DFT results

* beta-silicon nitride, silicon vacancy defect (VSi), charge state -4: r²SCAN (remark: such values missed their lab check; the frozen core may make Si's shifts 10 to 20% too large) initial-state Si 2p binding-energy shift from the perfect crystal (one atom 0.5 Å from the defect's centre) -2.86 eV, initial-state Si 2p binding-energy shift from the perfect crystal (one atom 2.7 Å from the defect's centre) -2.84 eV, initial-state Si 2p binding-energy shift from the perfect crystal (mean over 2 atoms 3.0 Å from the defect's centre) -1.71 eV, initial-state Si 2p binding-energy shift from the perfect crystal (mean over 2 atoms 3.1 Å from the defect's centre) -1.69 eV, initial-state Si 2p binding-energy shift from the perfect crystal (mean over 2 atoms 3.3 Å from the defect's centre) -2.71 eV, initial-state Si 2p binding-energy shift from the perfect crystal (one atom 3.4 Å from the defect's centre) -1.63 eV